Zr3PtP (Cmcm) was studied in DFT-r2SCAN (remark: metallic, and in good metals electrons carry most of the heat), where its bulk modulus divided by modulus of rigidity equals 2.32, its longitudinal acoustic velocity equals 5.14 km/s, its v_t equals 2.69 km/s, its average elastic wave velocity v_m equals 3.01 km/s, its T_Debye equals 328 K and its theoretical minimum κ_L equals 0.79 W/(m·K).

Within DFT-r2SCAN, CeIn2 (Imma) is found to have an Im ε_inter at ħω = 3 eV of 15 and an Im ε_inter at ħω = 5 eV of 7.9.

Within r2SCAN+rVV10 shifted to the HSE06 gap, CsLiHgS2 (Cmme) is found to have a long-wavelength index of refraction of 2.13, a high-frequency dielectric constant of 4.56, a n at 589 nm of 2.23, a long-wavelength birefringence of 0.181, a Δn(589 nm) of 0.207 and an Abbe number (ν_d) of 16.

Within DFT-r2SCAN, Ir1 Mg2 Rh1 Sn4 (Amm2) is found to have an Im ε_inter at ħω = 0.5 eV of 31, an Im ε_inter at ħω = 0.75 eV of 24, an Im ε_inter at ħω = 1 eV of 16, an Im ε_inter at ħω = 1.25 eV of 18, an Im ε_inter at ħω = 1.5 eV of 22 and an Im ε_inter at ħω = 2 eV of 23.